DFT results

Crystal	Space group	Functional	Theoretical 1L band gap [eV]	Theoretical minimum direct band gap of the monolayer [eV]	Theoretical single-layer band gap including spin-orbit interaction [eV]
Sr3Sb2Te2S4	R-3m, No. 166	r2SCAN+rVV10	1.42	1.73	1.17